DFT results

formula  system  functional  remark  result
clean silicon (111) surface with its 2×2 adatom–rest-atom reconstruction  surface Si atom (bonded to 4 Si; 0.1 Å above the adsorbate-free surface's top heavy atom) beside reacted AlMe3 (split into C2H6Al (on Si) and CH3 (on Si)), adsorbate coverage of 0.65 per nm²  PBEsol ΔSCF on r2SCAN+rVV10 geometries  its lab check passed, but had no case like this; the real surface's full reconstruction is left out; other products may be lower  E<sub>B</sub>(Si 2p3/2) (adsorbate-free surface E<sub>vac</sub> = 0, calibrated to one experimental line) 104.56 eV; Si 2p3/2 relative binding energy (substrate line set to zero) 0.34 eV
a-SiO<sub>2</sub> (4.1 OH/nm²)  Si atom (in a molecule with no bond to the surface; bonded to 2 C and 2 Cl) of intact adsorbed SiMe2Cl2, adsorbate coverage of 0.69 per nm²  r2SCAN ΔSCF on r2SCAN+rVV10 geometries  its lab check passed, but had no case like this; one small patch, and a learned potential made the glass; the surface is metastable, as it has a lower form  E<sub>B</sub>(Si 2p3/2) (adsorbate-free surface E<sub>vac</sub> = 0, calibrated to one experimental line) 107.72 eV; Si 2p3/2 relative binding energy (substrate line set to zero) -1.14 eV; Si 2p3/2 initial-state shift vs. the substrate line -0.75 eV; core-hole screening contribution to the Si 2p3/2 BE shift relative to the substrate signal -0.39 eV